Crystal & Space group & Method & Remark & ΔE$_f$ [eV/atom] \\
\hline
ZrWN$_2$ & P$\bar{6}$m2 & LDA & doubtful: it includes the strain energy of another functional's geometry & -1.53 \\
V2PtNiSi4 & Pm & PET-OMat-S (machine-learned potential) & - & -0.39 \\
HfTaC$_2$ & P4/mmm & GGA-PBE & - & -0.84 \\
ordered Al$_{0.5}$Ga$_{0.5}$Sb & P4/mmm & SevenNet-l3i5 (machine-learned potential) & - & 0.02 \\